Computed values

Calculations on gaseous CrBr4⁻ (quartet, anion of: chromium tetrabromide) with ωB97X-D3(BJ) yield a Hirshfeld charge on the Cr atom of 0.35 e, a least positive Hirshfeld charge on one Br atom of -0.36 e, a most positive Hirshfeld charge on one Br atom of -0.32 e, a Hirshfeld spin population on the Cr atom of 2.84, a lowest Hirshfeld spin population on one Br atom of 0.02 and a highest Hirshfeld spin population on one Br atom of 0.06. Calculations on gaseous CrOF3⁺ (singlet, cation of: trifluorooxochromium) with ωB97X-D3(BJ) yield a Hirshfeld charge on the Cr atom of 1.13 e, a Hirshfeld charge on the O atom of 0.00 e and a Hirshfeld charge on each F atom of -0.04 e. Calculations on gaseous CrF3 (name: chromium trifluoride) with ωB97X-D3(BJ) yield a Hirshfeld charge on the Cr atom of 0.83 e, a Hirshfeld charge on each F atom of -0.28 e, a Hirshfeld spin population on the Cr atom of 2.88 and a Hirshfeld spin population on each F atom of 0.04. With ωB97X-D3(BJ), we obtain for gaseous Cr(OH)⁺ (quintet, cation of: hydroxochromium) a Hirshfeld charge on the Cr atom of 1.15 e, a Hirshfeld charge on the hydroxo ligand of -0.15 e, a Hirshfeld spin population on the Cr atom of 3.92 and a Hirshfeld spin population on the hydroxo ligand of 0.08. With ωB97X-D3(BJ), we obtain for gaseous CrO3⁺ (doublet, cation of: chromium trioxide) a Hirshfeld charge on the Cr atom of 1.17 e, a least positive Hirshfeld charge on one O atom of -0.09 e, a most positive Hirshfeld charge on one O atom of 0.00 e, a Hirshfeld spin population on the Cr atom of -0.36, a lowest Hirshfeld spin population on one O atom of 0.19 and a highest Hirshfeld spin population on one O atom of 0.98. Calculations on gaseous CrOF2⁻ (quartet, anion of: difluorooxochromium) with ωB97X-D3(BJ) yield a Hirshfeld charge on the Cr atom of 0.45 e, a Hirshfeld charge on the O atom of -0.59 e, a Hirshfeld charge on each F atom of -0.43 e, a Hirshfeld spin population on the Cr atom of 2.92, a Hirshfeld spin population on the O atom of -0.03 and a Hirshfeld spin population on each F atom of 0.05. Calculations on gaseous CrCl3⁻ (quintet, anion of: chromium trichloride) with ωB97X-D3(BJ) yield a Hirshfeld charge on the Cr atom of 0.33 e, a least positive Hirshfeld charge on one Cl atom of -0.45 e, a most positive Hirshfeld charge on one Cl atom of -0.44 e, a Hirshfeld spin population on the Cr atom of 3.77 and a Hirshfeld spin population on each Cl atom of 0.08. With ωB97X-D3(BJ), we obtain for gaseous CrO2H(OiPr) (name: hydrido(isopropoxo)dioxochromium) a Hirshfeld charge on the Cr atom of 0.70 e, a Hirshfeld charge on each lone O on the central Cr of -0.30 e, a Hirshfeld charge on the lone H on the central Cr of -0.06 e and a Hirshfeld charge on the isopropoxo ligand of -0.03 e. With ωB97X-D3(BJ), we obtain for gaseous Cr(CO)3⁻ (sextet, anion of: tricarbonylchromium) (remark: a ground state's spin is unsure) a Hirshfeld charge on the Cr atom of 0.02 e, a least positive Hirshfeld charge on one carbonyl ligand of -0.35 e, a most positive Hirshfeld charge on one carbonyl ligand of -0.33 e, a Hirshfeld spin population on the Cr atom of 3.70, a lowest Hirshfeld spin population on one carbonyl ligand of 0.17 and a highest Hirshfeld spin population on one carbonyl ligand of 0.56. Calculations on gaseous Cr(acac) (name: (acetylacetonato)chromium) with ωB97X-D3(BJ) yield a Hirshfeld charge on the Cr atom of 0.34 e, a Hirshfeld charge on the acetylacetonato ligand of -0.34 e, a Hirshfeld spin population on the Cr atom of 4.80 and a Hirshfeld spin population on the acetylacetonato ligand of 0.20. Calculations on gaseous CrH2⁺ (sextet, rearranged, cation of: chromium dihydride) with ωB97X-D3(BJ) yield a Hirshfeld charge on the Cr atom of 0.84 e, a Hirshfeld charge on each H atom of 0.08 e, a Hirshfeld spin population on the Cr atom of 4.92 and a Hirshfeld spin population on each H atom of 0.04. With ωB97X-D3(BJ), we obtain for gaseous CrOF2 (name: difluorooxochromium) a Hirshfeld charge on the Cr atom of 0.86 e, a Hirshfeld charge on the O atom of -0.28 e, a Hirshfeld charge on each F atom of -0.29 e, a Hirshfeld spin population on the Cr atom of 2.11, a Hirshfeld spin population on the O atom of -0.22 and a Hirshfeld spin population on each F atom of 0.06. Calculations on gaseous CrCl4⁻ (quartet, anion of: chromium tetrachloride) with ωB97X-D3(BJ) yield a Hirshfeld charge on the Cr atom of 0.42 e, a least positive Hirshfeld charge on one Cl atom of -0.38 e, a most positive Hirshfeld charge on one Cl atom of -0.33 e, a Hirshfeld spin population on the Cr atom of 2.76, a lowest Hirshfeld spin population on one Cl atom of 0.05 and a highest Hirshfeld spin population on one Cl atom of 0.07. With ωB97X-D3(BJ), we obtain for gaseous Cr(acac)3 (name: tris(acetylacetonato)chromium) a Hirshfeld charge on the Cr atom of 0.60 e, a Hirshfeld charge on each acetylacetonato ligand of -0.20 e, a Hirshfeld spin population on the Cr atom of 2.76 and a Hirshfeld spin population on each acetylacetonato ligand of 0.08. With ωB97X-D3(BJ), we obtain for gaseous Cr(PF3)2 (name: bis(trifluorophosphine)chromium) a Hirshfeld charge on the Cr atom of 0.25 e, a Hirshfeld charge on each trifluorophosphine ligand of -0.13 e, a Hirshfeld spin population on the Cr atom of 3.97 and a Hirshfeld spin population on each trifluorophosphine ligand of 0.01. With ωB97X-D3(BJ), we obtain for gaseous Cr(OH)2⁻ (sextet, anion of: dihydroxochromium) a Hirshfeld charge on the Cr atom of 0.00 e, a Hirshfeld charge on each hydroxo ligand of -0.50 e, a Hirshfeld spin population on the Cr atom of 4.79 and a Hirshfeld spin population on each hydroxo ligand of 0.11.